Computed values

crystal	symmetry	case	functional	remark	result
WReS4	P-6m2	-	rev-vdW-DF2	-	ΔHf -0.7 eV per atom
Cs2InBr5	P4/mmm	-	PET-OMat-S (machine-learned potential)	-	ΔHf -1.5 eV per atom
C3H20N4S10	Fmm2	-	rVV10	doubtful	directionally averaged hole effective mass (harmonic mean) 4.344 m0
Mg3Zn4S5Se2	R3m	-	MACE-MPA-0 (machine-learned potential)	-	lowest q = 0 optical phonon frequency ν_opt (minus sign if imaginary) 29.09 cm⁻¹
Co2GaGe	Fm-3m	-	DFT (r2SCAN)	-	ρ 9.169 g/cm³; average distance from each atom to its closest neighbor 2.483 Å; unit-cell edge length a 5.734 Å; average nearest-neighbor distance at the 8-coordinate Ga site 2.483 Å
Ba5V5O14	P-3m1	biaxially strained by +0.5% in the (0001) plane	DFT (r2SCAN)	-	mean atomic volume 15 Å³/atom
RbKZnS	F-43m	-	AM05	doubtful	conduction-band effective mass 0.39 m0
MnAgIn2Te4	I-42m	biaxially strained by +3% in the (001) plane	PET-OMat-S (machine-learned potential)	-	mean atomic volume 36 Å³/atom